- YBiRu2O7 (space group Imma): DFT-r2SCAN nearest neighbours (Ru–O) 1.99 Å, nearest neighbours (Y–O) 2.18 Å, nearest neighbours (Bi–O) 2.26 Å
- Pt<sub>2</sub>Ni<sub>3</sub>Fe (space group Fmmm): DFT-r2SCAN plasma frequency 4.62 eV, rms Fermi velocity 3.33 ×10⁵ m/s, resistivity times mean free path 11.6 ×10⁻¹⁶ Ω m², lowest plasma frequency 3.92 eV, highest plasma frequency 5.71 eV, resistivity times mean free path along best axis 7.40 ×10⁻¹⁶ Ω m²
- Ba(SCN)Cl (space group P21/m): r2SCAN shifted to the HSE06 gap refractive index at long wavelengths 1.85, electronic permittivity 3.43, refractive index at 589 nm 1.90, birefringence at long wavelengths 0.399, birefringence at 589 nm 0.445, Abbe number 29
- AgPdCaSr (space group Amm2): DFT-r2SCAN width of hyperbolic range 0.00 eV, mean interband ε2 from 800 to 2500 nm 19